Calculated properties

Formula & Symmetry & Theory & Magnetic moment [μB/atom] \\
\hline
BiInO4 & P2/c & r2SCAN+rVV10 & 0.0 \\
Ba2BiAlO6 & Fm-3m, No. 225 & r2SCAN & 0.0 \\
LiB22N22 & P-1, No. 2 & r2SCAN+rVV10 & 0.0 \\
YAl4N5 & R3m, No. 160 & r2SCAN & 0.0 \\
Sr2PtBi & Fm-3m, No. 225 & r2SCAN+rVV10 & 0.0 \\
Ra5Ag10HfGe4S20 & I222, No. 23 & r2SCAN & 0.0 \\
V3Ni10Cu5Pb2 & P-4m2 & r2SCAN & 0.0 \\
stannite Cu2CdGeS4 & - & r2SCAN & 0.0 \\
Mg2VB4 & R-3m, No. 166 & r2SCAN & 0.0 \\
KCuCO3 & C2/m, No. 12 & r2SCAN & 0.0 \\
W3B2S9 & P-62m, No. 189 & HSE06+D3 & 0.0 \\
RhPt6Ge & I4mm & r2SCAN & 0.0 \\